Calculated properties

1. Cu5C2S in P1: r2SCAN density 6.21 g/cm³, energy above competing phases 62 meV/atom, cohesive energy 4.73 eV/atom, states at Fermi level 0.18 per eV per atom
2. Cu2Ti2O5 in C2/m: r2SCAN density 3.83 g/cm³, energy above competing phases 84 meV/atom, cohesive energy 5.79 eV/atom
3. KCoO2 in I-42d, No. 122: r2SCAN+U density 3.65 g/cm³, energy above competing phases 18 meV/atom; vs experiment: KCoO2 (tetragonal, P4/nmm): density 3.65 g/cm³ (powder, directly measured, not X-ray density)
4. Sr2CoSe4 in Pc, No. 7: r2SCAN density 4.97 g/cm³, energy above competing phases 73 meV/atom, cohesive energy 4.06 eV/atom, states at Fermi level 0.22 per eV per atom
5. RbPbCl3 in I4mm, No. 107: r2SCAN+rVV10 density 3.63 g/cm³, cohesive energy 3.24 eV/atom
6. B1 LiBr: r2SCAN+rVV10 density 3.58 g/cm³, energy above competing phases -927 meV/atom, cohesive energy 3.29 eV/atom; vs experiment: density 3.464 g/cm³ (298 K, given as specific gravity), cohesive energy 622.48 kJ/mol (298.15 K, atomisation enthalpy at 298 K)
7. Zr2TaTc4C3 in I4/mmm, No. 139: r2SCAN density 9.93 g/cm³, cohesive energy 7.22 eV/atom, states at Fermi level 0.441 per eV per atom
8. NbCo3P2 in Amm2, No. 38: PBEsol density 7.98 g/cm³, states at Fermi level 0.84 per eV per atom
9. BeSnN2 in I-42d: r2SCAN+rVV10 density 5.91 g/cm³, cohesive energy 4.74 eV/atom
10. In2RuMoSe6 in P-1, No. 2: r2SCAN+rVV10 density 6.13 g/cm³, energy above competing phases 238 meV/atom, cohesive energy 3.83 eV/atom, states at Fermi level 0.27 per eV per atom
11. Zn2OSe in P21, No. 4: r2SCAN+rVV10 density 5.49 g/cm³, energy above competing phases 49 meV/atom, cohesive energy 3.43 eV/atom
12. YVI5 in C2/m: r2SCAN+U+rVV10 density 4.86 g/cm³, energy above competing phases 22 meV/atom
13. Mg2HgO3 in P63/mmc: r2SCAN+rVV10 density 7.06 g/cm³, energy above competing phases 22 meV/atom, cohesive energy 4.30 eV/atom
14. ArSe2 in P2, No. 3: r2SCAN+rVV10 density 3.59 g/cm³, energy above competing phases 11 meV/atom, cohesive energy 1.83 eV/atom
15. BaCo4N2 in Immm, No. 71: r2SCAN density 4.88 g/cm³, energy above competing phases 277 meV/atom, cohesive energy 4.37 eV/atom, states at Fermi level 0.08 per eV per atom
16. SF2 in P42/mnm, No. 136: r2SCAN density 1.70 g/cm³, energy above competing phases 904 meV/atom, cohesive energy 2.16 eV/atom